Computed values

| Compound | Space group | System | expt. | Method | Remark | Result |
|---|---|---|---|---|---|---|
| Rh₈Au intermetallic | I4/mmm | -3% biaxial strain in the (001) plane | - | r²SCAN | - | cell length a 7.915 Å; cell length c 3.950 Å; volumetric mass density 13.69 g/cc; average distance from each atom to its closest neighbor 2.595 Å; d_min(Au–first shell) 2.674 Å; d_max from Au to its first coordination shell 2.752 Å |
| zirconium aluminum molybdenum nitride ZrAlMoN₃ | I4mm | - | - | GGA-PBEsol | - | V/N 10 Å^3/atom |
| NpPt intermetallic | Cmcm | +1% biaxial strain in the (001) plane | - | GGA-PBEsol | - | density of states within about 0.2 eV of the Fermi energy 3.853 states/eV per atom; mean Fermi velocity ⟨vF⟩ 1.009 10⁵ m/s; spin polarisation of the electronic states near the Fermi level 84.46 %; maximum spin magnetic moment on a single atom 3.375 μB; mean in-plane stress σ∥ (positive = tensile) 0.954 GPa |
| LaCuNb2O7Br | P4/mmm | - | - | r²SCAN | - | density of states within about 0.4 eV of the Fermi energy 0.184 states/eV per atom |
| platinum palladium silicide Pt₂Pd₃Si₄ | P3m1 | at 10 GPa | - | HSE | - | computed band gap Eg 0.0 eV |
| chromium carbide Cr₃C₂ | P4/mbm | +1% biaxial strain in the (110) plane | unstrained Cr3C2 (Pnma): density 6.67 g/cm³ | r²SCAN | - | cell length a 5.212 Å; cell length c 3.128 Å; volumetric mass density 7.036 g/cc; average distance from each atom to its closest neighbor 1.941 Å; d_min(Cr–first shell) 2.107 Å; d_max from Cr to its first coordination shell 2.221 Å |
| C₁₈H₄F₄N₄S₄ | P-1 | at 3 GPa | - | LDA | doubtful | me* 1.58 m_0 |
| Cs6 O1 Se2 | P-3m1 | at 0.5 GPa | - | GGA-PBEsol | - | strong optical absorption onset E_onset at 10 μm⁻¹ 2.666 eV; reflectance R at λ = 589 nm 19.42 %; n(589 nm) 2.575; optical constant k at λ = 589 nm 0.014; n(193 nm) 1.495; optical constant k at λ = 193 nm 0.836 |